First-principles data

RPA@PBEsol//r2SCAN+rVV10 predicts that RuO4/α-cristobalite SiO2(101), single-silanol density 4.9 nm⁻² (non-dissociative adsorption, θ = 0.61 nm⁻²) (remark: not checked against measurements) has an adsorption energy, defined as E(adsorbate/surface) − E(surface) − E(free adsorbate) of -0.31 eV.
HSE06-D3//r2SCAN+rVV10 predicts that SiH(NMe2)3 adsorbed on bare Si(100), with buckled dimers (p(2×2)) (non-dissociative adsorption, θ = 0.85 nm⁻²) (remark: the same calculation in r2SCAN+rVV10 missed its lab check; at best metastable, as a reacted form is lower in r2SCAN+rVV10) has an adsorption energy, defined as E(adsorbate/surface) − E(surface) − E(free adsorbate) of -2.34 eV.
ωB97M-V//r2SCAN+rVV10 gives HBr on the chlorinated monoclinic HfO2 (-111) surface (Cl: 2.3 terminal, 6.9 bridging per nm²) (non-dissociative adsorption, θ = 0.76 nm⁻²) (remark: not checked against measurements) an adsorption energy, defined as E(adsorbate/surface) − E(surface) − E(free adsorbate) of -0.27 eV.
ωB97M-V//r2SCAN+rVV10 predicts that trisilylamine adsorbed on amorphous Al2O3 with 7.2 OH per nm² (non-dissociative adsorption, θ = 0.90 nm⁻²) (remark: not checked against measurements; one small patch, and a learned potential made the glass; the surface is metastable, as it has a lower form) has an adsorption energy, defined as E(adsorbate/surface) − E(surface) − E(free adsorbate) of -0.92 eV.
rev-vdW-DF2//r2SCAN+rVV10 predicts that HfCp(NMe2)3 adsorbed on bare rutile TiO2(110) (non-dissociative adsorption, θ = 0.87 nm⁻²) (remark: not checked against measurements; depends on the slab's thickness; at best metastable, as a reacted form is lower in r2SCAN+rVV10) has an adsorption energy, defined as E(adsorbate/surface) − E(surface) − E(free adsorbate) of -0.98 eV.
optB88-vdW//rev-vdW-DF2 gives MoCl5 adsorbed on Mo(110) precovered with 3.6 CH3 per nm² (1.12 nm² cell) (remark: the same calculation in rev-vdW-DF2 missed its lab check on clean surfaces; a bond is so stretched that an adsorbate may be little more than its pieces; an adsorbed state may be short-lived; it may split as it lands) an energy of adsorption (negative = exothermic) of -6.26 eV and an E_ads − E_ads(clean surface), positive if weaker of -0.09 eV.